Computed values

low-density non-crystalline InGaZnO<sub>4</sub> (mass density 5.24 g/cm³), Ga atom (bonded to 4 O; 2.68 Å from the defect) at an O vacancy holding two H (charge +2; as one H on metal and a hydroxyl; the missing O was bonded to 2 Ga and 1 Zn; nearest metals Ga at 1.8 Å, Zn at 2.0 Å, Ga at 2.7 Å, Zn at 3.1 Å and Zn at 3.6 Å)
functional: HSE06 on r²SCAN geometries
remark: such values missed their lab check; a learned potential made the glass
quadrupole coupling C_Q of ⁷¹Ga: 31.9 MHz

Ga<sub>2</sub>O<sub>3</sub> in the amorphous state, Ga atom (bonded to 5 O at 1.88 to 2.09 Å), sample 3, generated by quenching, no defect introduced
functional: r2SCAN
remark: such values missed their lab check; a learned potential made the glass; the sign means little, as η is near 1
quadrupole coupling C_Q of ⁷¹Ga: -16.1 MHz
field-gradient asymmetry η: 0.92